Computed values

According to CCSD(T)//ωB97X-D3(BJ), the electron-induced heterolytic cleavage SnCl(OH)₂ → Sn(OH)₂⁺ + Cl⁻ in the gas phase (remark: not checked against measurements) has a minimum energy thermochemically required for the reaction at 0 K of 7.78 eV.

At the ωB97M-V//ωB97X-D3(BJ) level, the gas-phase dissociative electron attachment e⁻ + ZrCp(NH2)2 → ZrCp(NH2) + NH2⁻ (remark: not checked against measurements) shows a minimum energy thermochemically required for the reaction at 0 K of 3.73 eV.

At the r²SCAN-D4//ωB97X-D3(BJ) level, the gas-phase dissociative ionization e⁻ + Li(dmae) → Li + dmae⁺ (rearranged) + 2 e⁻ (dmae: 2-dimethylaminoethoxo) (remark: not checked against measurements) shows a minimum energy thermochemically required for the reaction at 0 K of 9.03 eV.

At the r²SCAN-D4//ωB97X-D3(BJ) level, the electron-induced heterolytic cleavage TiOBr₂ → TiOBr⁺ + Br⁻ in the gas phase (remark: not checked against measurements) shows a minimum energy thermochemically required for the reaction at 0 K of 8.55 eV.

At the B2GP-PLYP-D3(BJ)//ωB97X-D3(BJ) level, the gas-phase dissociative electron attachment e⁻ + 1,3-C4H6 → CH2CHCHCH + H⁻ (parent molecule: 1,3-butadiene) (remark: not checked against measurements) shows a minimum energy thermochemically required for the reaction at 0 K of 4.23 eV.

At the r²SCAN-D4//ωB97X-D3(BJ) level, the gas-phase dissociative ionization e⁻ + Zn(CH2Ph)Cl → Zn(CH2Ph) + Cl⁺ + 2 e⁻ (remark: not checked against measurements) shows a minimum energy thermochemically required for the reaction at 0 K of 17.52 eV.

At the PBE0-D3(BJ)//ωB97X-D3(BJ) level, the gas-phase dissociative ionization e⁻ + GaMe2(NMe2) → GaMe(NMe2) + CH3⁺ + 2 e⁻ (remark: not checked against measurements) shows a minimum energy thermochemically required for the reaction at 0 K of 13.17 eV.

According to B2GP-PLYP-D3(BJ)//ωB97X-D3(BJ), the gas-phase DEA pathway from Pt(OAc)₂ to the fragment anion OAc⁻ and its neutral counterpart Pt(OAc) (remark: not checked against measurements) has a minimum energy thermochemically required for the reaction at 0 K of 1.64 eV.